Calculated properties

## InCuPI(11-20) slab (R3m, rhombohedral), 14.5 Å thick film
PBEsol results
valence band maximum below the vacuum level: 4.70 eV

## 2H-WTe2 (P6_3/mmc, hexagonal), 2D slab, 2 monolayers
rev-vdW-DF2 results
average distance from each atom to its closest neighbor: 2.735 Å
out-of-plane distance between the outermost atoms: 10.69 Å
mean layer spacing: 7.049 Å